Calculated properties

## trigonal zirconium tin sulfide (ZrSnS4) [P-3m1]
PBE+D3(BJ) results
remark: without LO-TO splitting
highest zone-center phonon frequency: 352 cm⁻¹

## gold(I) iodide, sheet
DFT-LDA results
hole mass (harmonic mean over directions): 0.415 m_e

## rhombohedral Sr2HgB2O6 [R-3m], (0001) biaxial strain, ε = -3%
r2SCAN meta-GGA results
strain normal to the (0001) plane: 2.724 %

## rhombohedral tantalum tungsten carbide (Ta4WC5) [R-3m]
r2SCAN+rVV10 results
density of states within about 0.2 eV of the Fermi level: 0.333 states/eV per atom

## tetragonal copper manganese phosphide (CuMnP) [P4/nmm], -2.4% strain applied along the [100] axis
DFT (PBE) results
density of states within about 0.2 eV of the Fermi level: 0.313 states/eV per atom
largest spin moment on one atom: 2.765 μB
energy relative to the unstrained cell: 3.075 meV/atom
uniaxial stress, positive in tension: -3.052 GPa

## CsRbTeI6 [F-43m], +3% uniaxial strain along [001]
DFT (PBEsol) results
volume: 43 Å³ per atom

## monoclinic rubidium potassium rhenium arsenide (RbKRe4As4) [C2/m], (010) biaxial strain, ε = +1%
DFT-LDA results
density of states within about 0.2 eV of the Fermi level: 0.522 states/eV per atom

## monoclinic hafnium tungsten oxide (HfWO5) [Pm]
PET-MAD-S 1.6 (machine-learned potential) results
lowest optical phonon at the zone centre (negative if imaginary): -134.4 cm⁻¹